DFT results

According to ωB97M-V/SMD//B3LYP-D4, the first transition state in the aqueous cleavage of the Si-N bond of SiF2-NH in the ring SiF2NH(SiH2NH)3 (a cluster model of silicon nitride) by water (3 further explicit waters, in pure water, associative path; at this point: Si-O forms) has a Si-N Wiberg bond order (bond to the leaving group) of 0.78, a partial charge on the central Si from IAO population analysis of 1.92 e, a net atomic charge of the leaving N from IAO population analysis of -1.19 e and a forming-bond Si–O Wiberg index of 0.16.